Calculated properties

[r²SCAN+rVV10] orthorhombic (Pca2_1) HfO₂(001) ferroelectric capacitor with Ta-terminated TaC(111) electrodes at zero bias, 8 cation planes thick, rock-salt TaC strained to fit the film, abrupt single-domain model, polarization counted from cubic fluorite, at the interface that the polarization points toward (remark: not checked against measurements): density of atomic contacts across the interface between film-side O and electrode-side Ta = 10.2 per nm², minimum distance between O in the film and Ta in the electrode = 2.10 Å, avg. contact length, film O to electrode Ta = 2.22 Å, density of atomic contacts across the interface between film-side Hf and electrode-side Ta = 30.6 per nm², minimum distance between Hf in the film and Ta in the electrode = 2.92 Å, avg. contact length, film Hf to electrode Ta = 3.39 Å
[r²SCAN+rVV10] orthorhombic (Pca2_1) ZrO₂(001) ferroelectric capacitor with N-terminated TaN(111) electrodes at zero bias, 8 cation planes thick, rock-salt TaN strained to fit the film, abrupt single-domain model, polarization counted from cubic fluorite, polarity named as it started, at the interface that the polarization points toward (remark: not checked against measurements; the film didn't stay uniform, so its phase and any polarization are only the starting ones; an electrode reconstructed; the film reconstructed here): density of atomic contacts across the interface between film-side O and electrode-side Ta = 2.5 per nm², minimum distance between O in the film and Ta in the electrode = 2.10 Å, avg. contact length, film O to electrode Ta = 2.10 Å, density of atomic contacts across the interface between film-side Zr and electrode-side N = 17.5 per nm², minimum distance between Zr in the film and N in the electrode = 2.15 Å, avg. contact length, film Zr to electrode N = 2.48 Å